Computed values

Within HSE06 on r²SCAN geometries, an O atom (bonded to 1 In and 2 Zn; 3.86 Å from the defect) at an O vacancy holding one H (charge +1; as H on metal; the missing O was bonded to 1 Ga and 2 Zn; nearest metals Ga at 1.7 Å, Zn at 1.9 Å, Zn at 2.9 Å, Ga at 3.4 Å and Zn at 3.4 Å) in amorphous In-Ga-Zn-O (In:Ga:Zn = 1:1:4) (remark: such values missed their lab check; a learned potential made the glass) is found to have an oxygen-17 quadrupolar coupling C_Q of -3.39 MHz.

Within one-shot HSE06 on r²SCAN+rVV10 orbitals and geometries, a freestanding HfO2 membrane with (100) faces and 4 cation layers, derived from the antipolar orthorhombic Pbca polymorph (indexed with a = 10.0 Å, b = 5.2 Å, c = 5.0 Å, no adsorbates) (remark: this method missed its lab check; it may have no barrier to the lower form; only metastable; the k-mesh can miss a band edge) is found to have an E_vac − E_VBM(bulk) averaged over both surfaces of 8.74 eV.

interstitial O in a stack of amorphous Al2O3 between W(110) electrodes (1.5 Å from the electrode's outer plane at interface 2, 8.8×10¹³ per cm²) was studied in LAK (remark: one site in one model; not checked against measurements), where its E^f at EF of the metal electrode, vs. O2 molecules equals -4.19 eV.

Within r²SCAN with semicore states, an O atom (bonded to 2 In and 2 Zn at 1.95 to 2.27 Å) in non-crystalline InGaZnO4 formed by cooling at 270 kelvin per picosecond (no defects, quench #2) (remark: such values missed their lab check; a learned potential made the glass) is found to have an oxygen-17 quadrupolar coupling C_Q of 2.45 MHz.